Formula & Space group & Method & Calculated band gap [eV] \\
\hline
rhombohedral Mg$_4$TeSe$_3$ & R$\bar{3}$m & r²SCAN+rVV10 & 1.01 \\
tetragonal ZrCu$_6$Si$_2$ & P4/mmm & HSE06 & 0.00 \\